Simulation summary

Within DFT-PBEsol, the (110) surface of chalcopyrite CdGeAs2 (I-42d) (6.3 Å film) is found to have an ionisation energy of 5.1 eV.
F substituting for O (4-fold site) in Sr2ZrRuO6 (I4/m) (8.33% F) was studied in DFT-r2SCAN, where its electronic density of states near the Fermi level (within about 0.4 eV) equals 0.209 states/eV per atom, its electron spin polarization in an energy window around E$_F$ equals -91.43 %, its net magnetic moment of the simulation cell (spin only) equals 3.001 μ_B and its max. atomic spin moment m$_s$ equals 1.304 μ_B.
Substitutional N on the O site (next to 2 Ge and 1 Sn) in monoclinic ZrSnGeSiO$_8$ (Pm) (6.25% N) was studied in MS2, where its net magnetic moment of the simulation cell (spin only) equals 1 μ_B and its max. atomic spin moment m$_s$ equals 0.610 μ_B.
A neutral C antisite on the Si site (site 3 of 7) in monoclinic Si$_7$C (Cm) (32-atom cell) was studied in DFT-PBEsol, where its electronic density of states near the Fermi level (within about 0.4 eV) equals 0.151 states/eV per atom.
A neutral S vacancy (site 1 of 8) in MoReSn2S8 (P3m1) (36-atom cell, from the pure elements) was studied in PBE+D3(BJ), where its E$_f$ equals 1.2 eV.
orthorhombic Fe$_3$Co$_2$Ir$_2$In (Pmmm) was studied in DFT-PBEsol, where its ρ equals 12.43 g/cm³, its average distance from each atom to its closest neighbor equals 2.522 Å, its unit-cell edge length a equals 2.977 Å, its b-axis lattice constant equals 4.171 Å, its lattice parameter c equals 8.444 Å and its average bond length from Ir to its 8 closest atoms equals 2.574 Å.
Within vdW-DF-cx, a (001) film of Cu2Sb (about 12 Å thick, with Pb for the outermost Sb) is found to have an electronic density of states near the Fermi level (within about 0.2 eV) of 0.361 states/eV per atom.
trigonal NbMoCr$_2$Al$_2$C$_2$ (P3m1) was studied in DFT (LDA), where its unit-cell edge length a equals 2.928 Å and its lattice parameter c equals 12.99 Å.
monoclinic ordered Hf$_{0.5}$Zr$_{0.5}$Cl$_4$ (P2) was studied in PBE+D3(BJ), where its E$_f$ equals -2.0 eV per atom.
Neutral C at an interstitial site in Ti$_2$AlN MAX phase (32-atom cell) was studied in DFT-PBE, where its electronic density of states near the Fermi level (within about 0.4 eV) equals 0.478 states/eV per atom.
Within DFT-PBE, tetragonal Fe$_4$Ni (I4/m) is found to have a calculated bandgap energy of 0.0 eV.
Within PBEsol0, Hf substituting for Lu in YLuSe2F2 (R-3m) (1 in 4) (remark: doubtful) is found to have a net magnetic moment of the simulation cell (spin only) of 0.250 μ_B and a max. atomic spin moment m$_s$ of 0.086 μ_B.